DFT results

Q: What does r²SCAN ΔSCF on r²SCAN+rVV10 geometries give for a surface Al atom (bonded to 3 O, and to N of the adsorbate; 0.4 Å above the adsorbate-free surface's top heavy atom) beside intact adsorbed trisilylamine on bare, unpassivated (0001) surface of the α polymorph of Al2O3 (at a coverage of 0.73/nm²) (remark: its lab check passed, but had no case like this; its calibration, in a metal, may not carry over; at best metastable, as a reacted form is lower)?
A: The core-level Al 2p3/2 binding energy (from the vacuum level of the adsorbate-free surface, calibrated to one measured line) is 78.68 eV.

Task: estimate the RPBE ΔSCF on r²SCAN+rVV10 geometries result for a surface Al atom (bonded to 6 Ni and 2 Al, and to N of the adsorbate; 0.2 Å above the adsorbate-free surface's top heavy atom; one of 2 alike) beside intact adsorbed SiH(NMe2)3 on clean NiAl(110) (at a coverage of 1.08/nm²) (remark: its lab check passed, but had no case like this; its calibration, in a metal, may not carry over; at best metastable, as a reacted form is lower).
Answer: core-level Al 2p3/2 binding energy (from the Fermi level, calibrated to one measured line) 72.73 eV